Calculated properties

## Lu<sub>2</sub>C<sub>3</sub>Cl<sub>2</sub> (space group I4/mmm, no. 139)
r²SCAN+D4 with independent particles and r²SCAN+D4's gap results
electronic contribution to the relative permittivity at the independent-particle level: 5.94
spread of the absorption onset energy E<sub>onset</sub> between polarisations: 0.42 eV

## MgPdSn (space group P4/nmm)
r²SCAN, from the optical spectrum results
Drude plasma energy ħω_p: 6.12 eV

## Y<sub>2</sub>SiO<sub>4</sub>Se (space group Pbcm, no. 57)
DFT-HSE06 results
high-frequency dielectric constant ε<sub>∞</sub>: 4.58
min. optical phonon freq. (Γ point): 60 cm-1
top of the phonon spectrum at Γ with the LO–TO correction applied: 1009 cm-1

## Ba3Sc2O6 (space group I4/mmm)
DFT-r2SCAN results
magnetic moment: 0.00 μ_B/atom